DFT results

| Crystal | Symmetry | System | Theory | Remark | Result |
|---|---|---|---|---|---|
| L12-ordered CoPt₃ | - | Li_Pt center, 1 in every 24 substituted | PBEsol | - | DOS near EF (about ±0.4 eV) 1.272 states/eV per atom; spin polarisation near the Fermi level -45.12 %; net spin magnetic moment per cell 21.2 μ_B; maximum local spin moment 1.902 μ_B |
| YMn₂Si₂ | I4/mmm | Ga_Si center, 5.56% Ga substitution | PBEsol | - | DOS near EF (about ±0.4 eV) 0.633 states/eV per atom; spin polarisation near the Fermi level -7.97 % |
| Sc₃AgAl₃Ge₂ | P6̄2m | (101̄0) slab, film thickness 5.8 Å | PBEsol | - | theoretical bandgap energy 0.00 eV |
| Al2SSe2 | I41md | - | optPBE-vdW | - | theoretical largest gap near EF 2.549 eV; theoretical gap between the highest occupied and lowest unoccupied levels 2.549 eV |
| In₅AlP₅Sb | P3m1 | V_Al (q = 0) center, 48-atom supercell | r2SCAN+D3(BJ)-ATM | doubtful: the moment doesn't fit the electron count, so bands are partly filled on this k-mesh | net spin magnetic moment per cell 1.444 μ_B; maximum local spin moment 0.366 μ_B |
| cuprous mercuric iodide | P4̄2m | V_I (q = 0) center, pure-element reservoirs, 28-atom supercell | HSE06 | doubtful: it includes the strain energy of another functional's geometry | defect formation enthalpy ΔHf 2.29 eV |
| ordered CdSe₀.₈Te₀.₂ | I4̄ | - | PBEsol | - | directional harmonic mean hole mass ⟨1/mh*⟩⁻¹ 0.131 m0; G_VRH 15.12 GPa; VRH Young's modulus 41.18 GPa; second-order elastic constant C11 65.97 GPa; second-order elastic constant C12 38.99 GPa |
| GdPS | Pnma | Se substituting for S (site 2 of 2), 1 in 16 | PBEsol | - | net spin magnetic moment per cell 112 μ_B; maximum local spin moment 6.949 μ_B |
| Zr₂TiGa₂ | P4/mbm | (101) slab, film thickness 6.6 Å | r2SCAN | doubtful | magnetization M 0.03 μB/atom |
| Pb4STeSe2 | P21/m | - | PBEsol | - | mixing energy relative to Pb₄SSe₃ and Pb₄STe₃ in the R3̄m structure 6.903 meV/atom |
| LiCl₂ | P1̄ | - | PBEsol | - | lattice parameter a 4.061 Å; length of lattice vector b 4.155 Å; unit-cell parameter c 9.322 Å |
| RuSn5Pb3 | P-62m | - | PBEsol | - | DOS near EF (about ±0.4 eV) 0.570 states/eV per atom; G_VRH 12.08 GPa; VRH Young's modulus 33.83 GPa; second-order elastic constant C11 66.03 GPa; second-order elastic constant C12 52.87 GPa; second-order elastic constant C13 49.85 GPa |
| ordered Mg₀.₂Cd₀.₄Zn₀.₄Se | R3m | - | r2SCAN | - | formation energy -0.91 eV per atom |
| CaMgPt₂Al₂ | P3̄m1 | (101̄0) slab, film thickness 7.6 Å | PBEsol | - | vacuum work function 4.34 eV |
| Au₄Si | C222₁ | (001) slab, film thickness 3.9 Å | HSE06 | - | theoretical bandgap energy 0.00 eV |
| WFeCo₂ | P4/mmm | Mn_Fe center, 1 in every 8 substituted | PBEsol | doubtful: the cells may be in different spin or electronic states, so their differences needn't come from the stated change | substitution energy E_sub 0.10 eV |
| Ca₂CdO₃ | P3̄m1 | Cl_O center (next to 3 Ca and 3 Cd), 1 in every 12 substituted | mTASK | doubtful: the moment doesn't fit the electron count, so bands are partly filled on this k-mesh | R(589 nm) 6.500 %; index of refraction at 589 nm 1.665; absorption index k at 589 nm 0.142; index of refraction at 193 nm 2.032; absorption index k at 193 nm 0.353 |
| manganese(II) carbodiimide | R3̄m | P_N center, 1 in every 16 substituted | r2SCAN | - | lattice parameter a 3.370 Å; unit-cell parameter c 14.44 Å; average distance from the impurity site to its closest neighbour 1.614 Å; lattice volume change on a per-atom basis 3.958 % |
| Ni₂Cu₁₃ | P1̄ | (100) slab, film thickness 8.1 Å | r2SCAN | - | DOS near EF (about ±0.2 eV) 0.440 states/eV per atom |
| TiVSi4 | C2/m | - | mBEEF | - | DOS near EF (about ±0.4 eV) 0.410 states/eV per atom |
| In₆AlSb₇ | P1 | V_Sb (q = 0) center (site 1 of 7), pure-element reservoirs, 28-atom supercell | PBEsol | - | defect formation enthalpy ΔHf 2.40 eV |
| SnSiGe2 | Imm2 | (110) surface, 11.8 Å film, hydrogen-capped | HSE12 | - | ionisation energy 4.92 eV |
| HfTiSi | P6̄2m | (101̄0) slab, film thickness 12.0 Å | rev-vdW-DF2 | - | DOS near EF (about ±0.2 eV) 0.899 states/eV per atom |
| Mg₃Ir₂Cu | Cmmm | - | mBEEF | doubtful: it includes the strain energy of another functional's geometry | formation energy -0.29 eV per atom |